With DFT (PBE), we obtain for AlBN₂ in Cm an average electron effective mass of 0.76 m_0.
With DFT (PBE), we obtain for Cd₆Te₅Se in P31m (+1.6% biaxial strain in the (0001) plane) an average electron effective mass of 0.05 m_0.
In the lab, SiO2 (amorphous) shows an electron mass of 0.5 m_e (film, tunnelling effective mass, thermally grown thin oxide, Fowler-Nordheim tunnelling). With PBE+D3(BJ), we obtain for SiO2 in P6222 an average electron effective mass of 0.52 m_0.
Calculations on Sr₂CP₂Cl₂ in C2/m (-2% biaxial strain in the (001) plane) with DFT-LDA yield an average electron effective mass of 1.36 m_0.
With DFT (PBEsol), we obtain for Al₃As₂Sb in Imm2 an average electron effective mass of 0.32 m_0.
With vdW-DF, we obtain for PbF2 in Fm-3m (-1.2% biaxial strain in the (001) plane) an average electron effective mass of 0.64 m_0.
Calculations on Sn₃Si₃N₈ in Pm (+2.4% biaxial strain in the (010) plane) with r2SCAN meta-GGA yield an average electron effective mass of 0.29 m_0.
Calculations on the strontium iron hafnium oxide SrFe₂HfO₆ in R3 (+3% biaxial strain in the (0001) plane, other dimensions held) with optB88-vdW (remark: doubtful) yield an average electron effective mass of 4.32 m_0.
Calculations on zirconium titanate (ZrTiO₄) in Cm (+1.6% uniaxial strain along [010], other dimensions held) with DFT-LDA (remark: doubtful) yield an average electron effective mass of 4.15 m_0.
With DFT (PBE), we obtain for w-BN in P63mc (+1.5% biaxial strain in the (0001) plane, other dimensions held) an average electron effective mass of 0.43 m_0.
Calculations on the molybdenum tungsten sulfide MoWS₄ in P6̄m2 with rev-vdW-DF2 yield an average electron effective mass of 0.58 m_0.
With GLLB-SC, we obtain for GaAlN2 in P3m1 (-0.8% biaxial strain in the (0001) plane) an average electron effective mass of 0.29 m_0.
Calculations on PbZnSSe in P3m1 with DFT-LDA yield an average electron effective mass of 0.35 m_0.
With WC, we obtain for Pb₃S₂Se in I4/mmm (+2.4% biaxial strain in the (001) plane, other dimensions held) an average electron effective mass of 0.15 m_0.
Measurements on unstrained ZnS (cubic, F-43m) find an electron mass of 0.34 m_e. Calculations on zinc-blende ZnS in F4̄3m (+1.2% biaxial strain in the (001) plane) with r2SCAN meta-GGA yield an average electron effective mass of 0.18 m_0.
With r2SCAN meta-GGA, we obtain for Zr3Si3N8 in R3 an average electron effective mass of 0.99 m_0.
With r2SCAN meta-GGA, we obtain for lanthanum niobate (LaNbO₄) in P2₁ (on the lattice of YNbO4) an average electron effective mass of 0.99 m_0.
With r2SCAN meta-GGA, we obtain for the indium gallium oxide InGa₃O₆ in Cm (-1% biaxial strain in the (010) plane) an average electron effective mass of 0.23 m_0.
Calculations on SiGe5N8 in Pm (-1.5% biaxial strain in the (001) plane) with r2SCAN meta-GGA yield an average electron effective mass of 0.30 m_0.
Calculations on SnGeO4 in I41md (+3% biaxial strain in the (001) plane) with r2SCAN meta-GGA yield an average electron effective mass of 0.22 m_0.
Calculations on the magnesium zinc chloride MgZnCl₄ in C2/m (+1.2% biaxial strain in the (100) plane) with PBE+D3(BJ) yield an average electron effective mass of 0.47 m_0.
With DFT (PBE), we obtain for the scandium strontium bismuth oxide ScSr₂BiO₆ in Imm2 (remark: doubtful) an average electron effective mass of 0.54 m_0.
Calculations on HfGe₂SiO₈ in Pmmm (+1.5% uniaxial strain along [001], other dimensions held) with DFT-LDA yield an average electron effective mass of 0.33 m_0.
Calculations on GeSi₅N₈ in Pm (+1.12% shear strain between [001] and [010]) with GFN1-xTB (tight binding) yield an average electron effective mass of 0.89 m_0.
Calculations on Ga₂Al₂AsP₃ in Fmm2 with rSCAN yield an average electron effective mass of 0.37 m_0.
With DFT (PBEsol), we obtain for SnSiO₄ in C222₁ (+2% biaxial strain in the (001) plane) an average electron effective mass of 0.55 m_0.
Calculations on the lead zirconium titanium oxide Pb₃ZrTi₂O₉ in Cmmm with AM05 yield an average electron effective mass of 0.68 m_0.
Calculations on SnSi₂C₃ in P3m1 with DFT (PBEsol) yield an average electron effective mass of 0.31 m_0.
Calculations on monoclinic GaAlO₃ (+3.6% shear strain between [001] and [010]) with DFT (PBEsol) yield an average electron effective mass of 0.32 m_0.
Calculations on ZrSi₅N₈ in I4̄ with DFT-LDA (remark: doubtful) yield an average electron effective mass of 1.11 m_0.
Calculations on InGaSeS in P3m1 with PBE+D3(BJ) yield an average electron effective mass of 0.12 m_0.
Calculations on the hafnium titanium oxide HfTi₃O₈ in Cmmm (+1.5% biaxial strain in the (100) plane) with GLLB-SC (remark: doubtful) yield an average electron effective mass of 1.42 m_0.